First-principles data

formula, symmetry, case, method, remark, result
cubic barium silicide, -, "Al at the Si position (AlSi), 1 in 32", optB88-vdW, doubtful: it includes the strain energy of another functional's geometry, substitutional energy 0.20 eV
SbSe2, "C2/m, monoclinic", "free-standing 2D crystal, 2 layers", rev-vdW-DF2, -, calculated bandgap 0.77 eV
Cs2GeBr4ClI, "I4mm, tetragonal", -, PET-OMat-S (machine-learned potential), -, θ_D from elastic constants 94.19 K
barium metavanadate, "C2/m, monoclinic", "(010) surface, 3.7 Å film", DFT (PBEsol), -, average nearest-neighbor distance 1.777 angstrom; vertical distance between the film's topmost and bottommost nuclei 2.307 angstrom; minimum nearest-neighbour distance 1.650 angstrom
AlB3PAs3, "Pm, monoclinic", -, r2SCAN meta-GGA, -, a-axis lattice constant 5.792 angstrom; b lattice parameter 3.461 angstrom; cell length c 6.135 angstrom
potassium lithium palladium chloride (KLiPdCl6), "P312, trigonal", "F at the Cl position (FCl), 1 in 36", HSE06 hybrid DFT, -, "a-axis lattice constant 6.370 angstrom; cell length c 6.936 angstrom; ⟨d_NN⟩ (dopant site, 2-fold coordination) 1.964 angstrom; ΔV_atom/V_atom -1.230 %"
A15 Mo3Al, Pm-3n, -, LAK, -, DOS within ~0.4 eV of E_F 0.406 states/eV per atom
Sc5SiSe4, "I4/m, tetragonal", "(100) surface, 12.8 Å film", optB88-vdW, -, calculated bandgap 0.00 eV